With LDA+SOC, we obtain for trigonal Na₂ThP₂ in P3̄m1 (uniaxial [0001] strain of +3%) an elastic strain energy of 3.143 meV/atom and a uniaxial tensile stress (negative in compression) of 1.477 GPa.